Simulation summary

* BF3 adsorbed on hydroxylated α-Al2O3(0001), with 15.3 bridging OH per nm², coverage 0.73 per nm², intact: HSE06-D3//r2SCAN+rVV10 (remark: not checked against measurements) adsorbate binding energy Eb (more negative = stronger binding) -1.48 eV
* SiHMe(OEt)2 adsorbed on bare Cu(111), coverage 0.67 per nm², intact: r2SCAN+rVV10 (remark: this method missed its lab check) adsorbate binding energy Eb (more negative = stronger binding) -1.18 eV
* atomic H adsorbed on Ge(100)-(2×1), with one H on each dimer atom, coverage 0.78 per nm²: ωB97M-V//r2SCAN+rVV10 (remark: not checked against measurements; at best metastable, as a reacted form is lower in r2SCAN+rVV10; a bond of the surface opens) adsorbate binding energy Eb (more negative = stronger binding) -1.37 eV, binding energy relative to ½ H2 (negative = more stable than ½ H2) 0.99 eV
* Ru(tmm)(CO)3 adsorbed on Ru(0001) precovered with 7.5 H per nm², 1.59 nm² cell, tmm: trimethylenemethane: r2SCAN+rVV10//rev-vdW-DF2 (remark: the same calculation in rev-vdW-DF2 missed its lab check on clean surfaces; an adsorbed state may be short-lived) adsorption energy ΔE_ads (exothermic negative) -3.67 eV, adsorption energy difference from the bare surface (positive if weaker) 0.33 eV
* acetic acid adsorbed on α-cristobalite SiO2(101) with 4.9 single silanols per nm², coverage 0.61 per nm², intact: ωB97M-V//r2SCAN+rVV10 (remark: the same calculation in r2SCAN+rVV10 missed its lab check) adsorbate binding energy Eb (more negative = stronger binding) -0.84 eV
* I* on Co/Si-terminated CoSi(100): rev-vdW-DF2 (remark: this method missed its lab check) adsorption energy ΔE_ads (exothermic negative) -2.70 eV, formation energy w.r.t. HI(g) + H2(g) -1.58 eV
* CH3I adsorbed on N-terminated ε-TaN(10-11): optB88-vdW//rev-vdW-DF2 (remark: the same calculation in rev-vdW-DF2 missed its lab check) adsorption energy ΔE_ads (exothermic negative) -1.54 eV, formation energy referenced to gas-phase CH4, HI and H2 -0.91 eV
* Pt(MeCp)Me3 adsorbed on bare Si0.5Ge0.5(100), with buckled dimers (p(2×2)), coverage 0.82 per nm², intact: RPBE-D3//r2SCAN+rVV10 (remark: the same calculation in r2SCAN+rVV10 missed its lab check; partly dissociated, with a bond stretched by over 18%; one random arrangement of the alloy; at best metastable, as a reacted form is lower in r2SCAN+rVV10) adsorbate binding energy Eb (more negative = stronger binding) -1.59 eV